Within a mean-field microkinetic model on rev-vdW-DF2 (worse than guessing on published processes), thermal ALD of PtSi on Si-terminated PtSi(011) (b < a < c setting) using Pt(PF₃)₄ followed by SiH₂I₂ (doses: 10 Pa for 2 s then 100 Pa for 10 s, with 5 s purges) (remark: this model missed its lab check; growth from the precursor alone may be false; saturation is unsure, as dense layers rebuild the surface; unlimited, CVD-like growth from an endless supply of gas, off the film's composition) is found to have a net areal density of Pt atoms added per cycle at 300 °C of 0.94 atoms/nm², a net areal density of Si atoms added per cycle at 300 °C of 0.051 atoms/nm², a net areal density of Pt atoms added per cycle at 400 °C of 2.0 atoms/nm² and a net areal density of Si atoms added per cycle at 400 °C of 1.1 atoms/nm².